Simulation summary

[DFT-LDA] La2Sc4Ge3O2 (I4/mmm), (101) surface, 12.6 Å film: work function φ = 2.81 eV
[MACE-MPA-0 (machine-learned potential)] V5Ge (Cmmm), (010) surface, 18.4 Å film: surface energy per unit area = 2.83 J/m²